Computed values

Calculations on the loss of one N atom from adsorbed HCN to the Ni(111) surface, leaving CH* and N* with RPBE//rev-vdW-DF2 yield a reaction barrier measured from the adsorbed reactant of 1.26 eV and an apparent activation energy relative to the gas-phase reactant of 0.42 eV.